First-principles data

monoclinic ordered Zr₀.₅Ti₀.₅Ta₂Si₆ (space group #3) by PET-MAD-S 1.6 (machine-learned potential) -> enthalpy of formation -0.48 eV atom⁻¹
tetragonal ScRbH₄ (space group #119) by PET-OMAD-S (machine-learned potential) -> enthalpy of formation -0.16 eV atom⁻¹
InAu3O2 (space group Pmma) by r2SCAN+D3(BJ) (remark: doubtful: it includes the strain energy of another functional's geometry) -> enthalpy of formation -0.12 eV atom⁻¹
orthorhombic Zr₂LaNaO₆ (space group #38) by DFT-r2SCAN (remark: doubtful: it includes the strain energy of another functional's geometry) -> enthalpy of formation -3.49 eV atom⁻¹
rhombohedral ordered In₀.₅GaAl₀.₅S₃ (space group #146) by DFT-PBEsol -> enthalpy of formation -0.69 eV atom⁻¹
tetragonal Ni₈CoFe₂Mn (space group #123) by DFT-PBE -> enthalpy of formation -0.08 eV atom⁻¹
orthorhombic ordered Hf₀.₅Zr₀.₅SiO₄ (space group #21) by DFT-r2SCAN -> enthalpy of formation -3.17 eV atom⁻¹
PdNiSn2 (space group P-3m1) by PBE+rVV10L (remark: doubtful: it includes the strain energy of another functional's geometry) -> enthalpy of formation -0.40 eV atom⁻¹